{"formula": "(010)-oriented Y5HfN6 surface", "sg": "#12", "case": "outermost layer Y2N2, subsurface YHfN2", "xc": "r²SCAN", "outward shift δz of outer N atoms with respect to mid-slab [Å]": -0.21, "outward shift δz of outer Y atoms with respect to mid-slab [Å]": -0.05}
{"formula": "Rb2U2O7", "sg": "P21/c", "case": "(100) surface, ending in Rb over O, from the bulk band edges", "xc": "HSE", "E_vac − E_VBM [eV]": 4.04}